AgLa2RuZn [P21/m] by r²SCAN => closest Ru–Zn contact distance 2.55 angstrom, closest Ag–Zn contact distance 2.67 angstrom, closest La–Ru contact distance 2.77 angstrom
AgMg3S4 [Pm-3m] by r²SCAN => closest Ag–S contact distance 2.61 angstrom, closest Mg–S contact distance 2.61 angstrom